formula	symmetry	system	functional	result
AuIrSr<sub>4</sub>(101) surface	P4/mmm, no. 123	film thickness 4.2 Å	DFT-r2SCAN	mean nearest-neighbour distance 3.062 angstrom; height difference between the highest and lowest nuclei in the film 2.862 angstrom; shortest interatomic distance d<sub>min</sub> 2.893 angstrom
Cu<sub>4</sub>CaP<sub>2</sub>	P2/m, no. 10	-	DFT-PBEsol	density of states within about 0.4 eV of the Fermi energy 0.259 states/eV per atom